DFT results

optB86b-vdW gives rhombohedral TlF in R-3c a magnetic moment per atom of 0.00 μB per atom.
r2SCAN meta-GGA predicts that cubic LiAl2 in Fd-3m has a magnetic moment per atom of 0.00 μB per atom.